DFT results

According to DFT (r2SCAN), an O atom (bonded to 3 Ga; 2.96 Å from the defect) at an O vacancy (charge 0; the missing O was bonded to 3 Ga; nearest metals Ga at 1.4 Å, Ga at 1.8 Å, Ga at 2.2 Å, Ga at 2.8 Å and Ga at 3.0 Å) in am-Ga₂O₃ (remark: not checked against measurements; a learned potential made the glass; with the core hole its sign may differ) has an initial-state O 1s binding-energy shift (relative to its element's mean in the defect-free film) of 0.07 eV and an initial-state O 1s binding-energy shift (relative to the same atom without the defect) of -0.37 eV.
According to B3LYP-D4/C-PCM, the cleavage of the Ge–O bond by HF in water for the Ge(OH)₃-OGe(OH)₃ cluster model of GeO₂ (+1 explicit H2O, [etchant] = 1 M, associative route) (remark: this method missed its lab check) has a Gibbs energy rise at 25 °C (between the two points that set ωB97M-V's barrier) of 39.8 kJ/mol.
At the RPBE level, Y/Ir(111) (single adatom) (remark: the same calculation in r2SCAN+rVV10 missed its lab check on metal adatoms) shows an adsorption energy from the free atom (negative if bound) of -5.966 eV.
According to PBEsol + non-self-consistent spin-orbit coupling on rescaled r²SCAN geometries, a free-standing 1.24 nm diameter [0001] nanowire of Pd2Si (space group P-62m) (30 atoms per repeat, as Pd20Si10, 300 K, current along the wire) (remark: not checked against measurements) has a ballistic conductance of 4.52 G₀, a ballistic conductance per cross-sectional area of 0.293 ×10¹⁵ S/m², a ratio to the bulk's ballistic conductance per area of 0.616 and a ratio to the bulk's conductivity (at the same constant relaxation time) of 0.361.